Computed values

RPBE run on Si(001) surface covered with Si4O5N2, Si dangling bond (backed by three Si, a centre of the Pb family) near the interface, 0.9 Å into the Si from interface 1, total charge 0, reaction: Si-H + H′2 → Si-H′ + HH′ (remark: one path at one site in one model; the same calculation in HSE06 missed its lab check) finished: energy of the initial state with respect to a lone neutral passivated site and a free H2 molecule = 0.90 eV, TS energy vs. isolated neutral passivated site + H2(g) = 2.74 eV, energy of the reaction end point, taking the isolated charge-neutral passivated site plus H2(g) as zero = 0.92 eV
HISS run on unsaturated bond on a Ge atom bonded to three other Ge atoms, close to the interface of GeO2 on Ge(001), 0.9 Å into the Ge from interface 1, total charge 0, reaction: Ge-H + H′2 → Ge-H′ + HH′ (remark: one path at one site in one model; not checked against measurements) finished: energy of the initial state with respect to a lone neutral passivated site and a free H2 molecule = 0.19 eV, TS energy vs. isolated neutral passivated site + H2(g) = 3.32 eV, energy of the reaction end point, taking the isolated charge-neutral passivated site plus H2(g) as zero = 0.15 eV
HSE06 run on threefold-coordinated N with a dangling bond (bonded to two Si and one Ga) near Si3N4/GaN interfaces on polar GaN faces, 1.5 Å into the amorphous Si3N4 from interface 1, the Ga face, (0001), of GaN against Si3N4, total charge 0, reaction: N-H + H′2 → N-H′ + HH′ (remark: one path at one site in one model; not checked against measurements) finished: energy of the initial state with respect to a lone neutral passivated site and a free H2 molecule = 0.87 eV, TS energy vs. isolated neutral passivated site + H2(g) = 2.34 eV, energy of the reaction end point, taking the isolated charge-neutral passivated site plus H2(g) as zero = 0.87 eV
HISS run on O dangling bond (backed by one Si) near the interface of SiO2 on the polar faces of 4H-SiC, 3.3 Å into the amorphous SiO2 from interface 1, the Si face, (0001), of 4H-SiC against SiO2, total charge 0, reaction: O-H + H′2 → O-H′ + HH′ (remark: one path at one site in one model; the same calculation in HSE06 missed its lab check) finished: energy of the initial state with respect to a lone neutral passivated site and a free H2 molecule = 0.15 eV, TS energy vs. isolated neutral passivated site + H2(g) = 3.40 eV, energy of the reaction end point, taking the isolated charge-neutral passivated site plus H2(g) as zero = 0.08 eV
HISS run on SiO2 on Si0.75Ge0.25(001) pseudomorphic to Si, Si dangling bond (backed by two Si and one Ge, a model of the Pb1 centre) near the interface, 1.0 Å into the Si0.75Ge0.25 from interface 1, total charge 0, reaction: Si-H + H′2 → Si-H′ + HH′ (remark: one path at one site in one model; the same calculation in HSE06 missed its lab check) finished: energy of the initial state with respect to a lone neutral passivated site and a free H2 molecule = 0.12 eV, TS energy vs. isolated neutral passivated site + H2(g) = 2.93 eV, energy of the reaction end point, taking the isolated charge-neutral passivated site plus H2(g) as zero = 0.01 eV
r²SCAN run on near-interface Si dangling bond with two O and one Si back-bonds at SiO2 on Si(001) (model 2), 0.9 Å into the amorphous SiO2 from interface 1, total charge 0, reaction: Si-H + H′2 → Si-H′ + HH′ (remark: one path at one site in one model; the same calculation in HSE06 missed its lab check) finished: energy of the initial state with respect to a lone neutral passivated site and a free H2 molecule = 0.08 eV, TS energy vs. isolated neutral passivated site + H2(g) = 2.32 eV, energy of the reaction end point, taking the isolated charge-neutral passivated site plus H2(g) as zero = -0.03 eV
RPBE run on near-interface O dangling bond bonded to two Hf for a-HfO2 on 1L-WS2, 1.1 Å into the amorphous HfO2 from interface 2, total charge 0, reaction: O-H + H′2 → O-H′ + HH′ (remark: one path at one site in one model; not checked against measurements) finished: energy of the initial state with respect to a lone neutral passivated site and a free H2 molecule = 0.89 eV, TS energy vs. isolated neutral passivated site + H2(g) = 3.53 eV, energy of the reaction end point, taking the isolated charge-neutral passivated site plus H2(g) as zero = 0.89 eV